r²SCAN predicts that a pair made of Si on the C site and vanadium at the Si position in 4H-CSi (4H polytype, charge +3, Cs symmetry, atom: the defect's Si, with 3 C and 1 V as neighbours) has a single-atom (Einstein) wavenumber (stiffest axis, with all other atoms held) of 676 cm-1, a single-atom (Einstein) wavenumber (middle axis, with all other atoms held) of 408 cm-1 and a single-atom (Einstein) wavenumber (softest axis, with all other atoms held) of 308 cm-1.
PBEsol at r²SCAN's lattice predicts that Cl at the O position (ClO) in baddeleyite (O2Zr) (charge 0, at a 3-fold site of O, C1 symmetry, atom: the defect's Cl, with 3 Zr and 9 O as neighbours) has a single-atom (Einstein) wavenumber (stiffest axis, with all other atoms held) of 423 cm-1.
HSE06 at r²SCAN's lattice predicts that Si at the Al position (SiAl) in wurtzite AlN (space group P6_3mc, no. 186) (charge -1, Cs symmetry, atom: the defect's Si, with 3 N and 2 Al as neighbours) has a single-atom (Einstein) wavenumber (stiffest axis, with all other atoms held) of 543 cm-1.